Simulation summary

[LAK on r²SCAN geometries] low-density a-InGaZnO4 (ρ = 5.24 g/cm³), O atom (bonded to 1 In, 1 Ga and 2 Zn; 2.54 Å from the defect) at an O vacancy holding two H (charge +2; as one H on metal and a hydroxyl; the missing O was bonded to 2 Ga and 1 Zn; nearest metals Ga at 1.8 Å, Zn at 2.0 Å, Ga at 2.7 Å, Zn at 3.1 Å and Zn at 3.6 Å) (remark: such values missed their lab check; a learned potential made the glass): quadrupole coupling C_Q of ¹⁷O = 1.03 MHz